DFT results

amorphous InGaZnO4 of low density (5.24 g/cm³), O atom (bonded to 2 In and 1 Ga at 1.87 to 2.13 Å), defect-free, quenched sample 2 | LAK on r²SCAN geometries (remark: such values missed their lab check; a learned potential made the glass) | C_Q (e²qQ/h) of ¹⁷O: 4.91 MHz